1. thermal atomic layer deposition of TiSi2 from TiI4 followed by SiH2I2 on the Si/Ti-terminated (131) surface of C54-TiSi2 (indexed with a < b < c), doses: 10 Pa for 2 s then 100 Pa for 10 s, with 5 s purges: a mean-field microkinetic model on r2SCAN+rVV10//rev-vdW-DF2 (worse than guessing on published processes) (remark: this model missed its lab check; some by-products' volatility is assumed; saturation is unsure, as dense layers rebuild the surface; self-limited growth) net number of Si atoms deposited per unit area per cycle at 400 °C 2.6 atoms/nm², net number of Ti atoms deposited per unit area per cycle at 400 °C 1.3 atoms/nm²
2. Ti<sub>5</sub>Si<sub>3</sub>-on-Ti<sub>5</sub>Si<sub>3</sub>(0001) thermal ALD (Si/Ti-terminated starting surface, Ti(C<sub>6</sub>H<sub>6</sub>)<sub>2</sub> pulse then Si<sub>3</sub>H<sub>8</sub> pulse), doses: 10 Pa for 2 s then 100 Pa for 10 s, with 5 s purges: a mean-field microkinetic model on rev-vdW-DF2 (worse than guessing on published processes) (remark: this model missed its lab check; growth from the precursor alone may be false; the model has no sink for the precursor's carbon, so any that stays limits growth; no growth of Ti5Si3, with solid SiC favoured; that may be false, as this functional puts deposition too far uphill) net number of Si atoms deposited per unit area per cycle at 300 °C 0.00 atoms/nm², net number of Ti atoms deposited per unit area per cycle at 300 °C 0.00 atoms/nm², net number of Si atoms deposited per unit area per cycle at 400 °C 0.00 atoms/nm², net number of Ti atoms deposited per unit area per cycle at 400 °C 0.00 atoms/nm²